RPBE ΔSCF on r2SCAN+rVV10 geometries predicts that an N atom (bonded to 2 C and Si) of intact adsorbed SiH(NMe2)3 on clean CoSi₂(111) surface with Si–Co–Si trilayer termination (adsorbed at an areal density of 0.91/nm²) (remark: its lab check passed, but had no case like this; at best metastable, as a reacted form is lower; the hole is probably overscreened in this small cell; a charge-transfer final state, so the main line may lie higher) has a core-level N 1s binding energy (from the Fermi level, calibrated to one measured line) of 400.09 eV. RPBE ΔSCF on r2SCAN+rVV10 geometries gives an N atom (in C2H6N; bonded to 2 C, and to 2 Mo of the surface) of the adsorbed product of the step Hf(NMe2)4 → Hf(NMe2)3* + NMe2* on bare Mo(110) slab (adsorbed at an areal density of 0.89/nm²) (remark: its lab check passed, but had no case like this; the product may have lower forms) a core-level N 1s binding energy (from the Fermi level, calibrated to one measured line) of 398.52 eV. RPBE ΔSCF on r2SCAN+rVV10 geometries predicts that an N atom (bonded to 2 C and Si, and to Si of the surface) of intact adsorbed SiH(NMe2)3 on bare NiSi(010), in the setting Pnma, whose b is the shortest axis (coverage 0.89 per nm²) (remark: its lab check passed, but had no case like this; the thin slab distorts; the surface is metastable, as it has a lower form; at best metastable, as a reacted form is lower) has a core-level N 1s binding energy (from the Fermi level, calibrated to one measured line) of 399.79 eV. PBEsol ΔSCF on r2SCAN+rVV10 geometries gives an N atom (in C7H20HfN3; bonded to H, C and Hf; accepting an H bond from O) of the adsorbed product of the step O-Hf(NEtMe)3* + MeNH2 → O-Hf(NHMe)(NEtMe)2* + HNEtMe (earlier: Hf(NEtMe)4 binds at O-H and loses NEtMe as HNEtMe) on α-cristobalite SiO2(101) with 4.9 single silanols per nm² (coverage 0.61 per nm²) (remark: its lab check passed, but had no case like this; the product may have lower forms) a core-level N 1s binding energy (from the vacuum level of the adsorbate-free surface, calibrated to one measured line) of 403.41 eV. RPBE ΔSCF on r2SCAN+rVV10 geometries predicts that an N atom (bonded to 2 C, and to Ir of the surface) of intact adsorbed pyridine on Ir(111), with a quarter layer of O in fcc hollows (2×2) (coverage 0.98 per nm²) (remark: its lab check passed, but had no case like this; at best metastable, as a reacted form is lower) has a core-level N 1s binding energy (from the Fermi level, calibrated to one measured line) of 399.36 eV. PBEsol ΔSCF on r2SCAN+rVV10 geometries predicts that an N atom (in C2H6N; bonded to 2 C, and to Ge of the surface) of the adsorbed product of the step Ge-H* + SiMe3(NMe2) → Ge-NMe2* + SiHMe3 on H-terminated Ge(100)-(2×1) (one H per dimer atom) (adsorbed at an areal density of 0.78/nm²) (remark: the product may have lower forms) has a core-level N 1s binding energy (from the vacuum level of the adsorbate-free surface, calibrated to one measured line) of 402.59 eV. r2SCAN ΔSCF on r2SCAN+rVV10 geometries gives a surface N atom (bonded to 2 Si, and to Al of the adsorbate; 0.4 Å below the adsorbate-free surface's top heavy atom; one of 3 alike) beside reacted AlMe3 (split into Al (on N) and 3 × CH3 (on Si)) on clean (0001) surface of β-Si₃N₄ (adsorbed at an areal density of 0.67/nm²) (remark: its lab check passed, but had no case like this; the surface is metastable, as it has a lower form; other products may be lower) a core-level N 1s binding energy (from the vacuum level of the adsorbate-free surface, calibrated to one measured line) of 402.52 eV, a core-level N 1s binding-energy shift (relative to the substrate's own line) of -0.12 eV, an initial-state part of the N 1s shift (relative to the substrate's own line) of -0.06 eV and a final-state (screening) part of the N 1s shift (relative to the substrate's own line) of -0.06 eV. PBEsol ΔSCF on r2SCAN+rVV10 geometries predicts that a surface N atom (bonded to 5 Ti, and to In of the adsorbate; level with the adsorbate-free surface's top heavy atom) beside intact adsorbed InMe3 on clean TiN(100) surface (adsorbed at an areal density of 0.86/nm²) (remark: its lab check passed, but had no case like this) has a core-level N 1s binding energy (from the Fermi level, calibrated to one measured line) of 397.31 eV and a core-level N 1s binding-energy shift (relative to the substrate's own line) of -0.12 eV. HSE06 ΔSCF on r2SCAN+rVV10 geometries predicts that a surface N atom (bonded to 3 Ga, and to Si of the adsorbate; 0.1 Å above the adsorbate-free surface's top heavy atom) beside reacted SiH2Cl2 (split into ClH2Si (on Ga and N) and Cl (on Ga)) on bare GaN(10-10) (coverage 1.01 per nm²) (remark: its lab check passed, but had no case like this; other products may be lower) has a core-level N 1s binding energy (from the vacuum level of the adsorbate-free surface, calibrated to one measured line) of 402.63 eV and a core-level N 1s binding-energy shift (relative to the substrate's own line) of 0.84 eV. r2SCAN ΔSCF predicts that an N atom (bonded to 5 Ti at 2.00 to 2.15 Å; 2.1 Å from the defect's centre; 1.1 Å into the electrode from the electrode's outer plane that the polarization points towards) (the higher in binding energy of 2 such) at a Ti vacancy (in the electrode's outer plane that the polarization points towards) in a stack of orthorhombic Hf0.5Zr0.5O2 between TiN(111) electrodes with 5.6 more O per nm² (remark: atoms' shifts narrowly missed their lab check; one small model of the interface; the oxide has a head-to-head domain wall) has a core-level N 1s binding energy (from the Fermi level, calibrated to one measured line) of 396.95 eV and a core-level N 1s binding-energy shift (relative to the mean line inside the electrode without the defect) of -0.02 eV. r2SCAN ΔSCF on r2SCAN+rVV10 geometries gives an N atom (bonded to 2 C and Hf; one of 2 alike) of intact adsorbed Hf(NMe2)4 on bare C54-TiSi2(001) (coverage 0.64 per nm²) (remark: its lab check passed, but had no case like this; the thin slab distorts; the surface is metastable, as it has a lower form) a core-level N 1s binding energy (from the Fermi level, calibrated to one measured line) of 398.23 eV. HSE06 ΔSCF on r2SCAN+rVV10 geometries gives an N atom (in C8H25N4Sn; bonded to 2 C and Sn) of reacted Sn(NMe2)4 (turned into C8H25N4Sn (with H from the slab, on Hf and O)) on surface-hydroxylated m-HfO₂(1̄11) (2.3 OH_t and 2.3 OH_br per nm²) (adsorbed at an areal density of 0.76/nm²) (remark: its lab check passed, but had no case like this; other products may be lower) a core-level N 1s binding energy (from the vacuum level of the adsorbate-free surface, calibrated to one measured line) of 403.23 eV.